r2SCAN predicts that the (11-20) surface of W3B in R-3c has a surface energy σ of 3.04 J m⁻².

r2SCAN gives NbV2Ga (102) in P42/mmc a surface energy σ of 2.12 J m⁻².

r2SCAN gives NaAgF2 (11-20) in P3m1 a surface energy σ of 0.34 J m⁻².

r2SCAN predicts that NbV5Au2 (101) in P-4m2 has a surface energy σ of 2.42 J m⁻².

r2SCAN gives Mn2Be (101) in I4/mcm a surface energy σ of 2.21 J m⁻².

r2SCAN gives the (101) surface of Tl2BaGeTe4 in P-421c a surface energy σ of 0.27 J m⁻².

r2SCAN predicts that Ba2Mn2O5 (110) in Ama2 (remark: may be polar) has a surface energy σ of 1.02 J m⁻².

r2SCAN gives RaCN2 (100) in I4/mcm a surface energy σ of 0.57 J m⁻².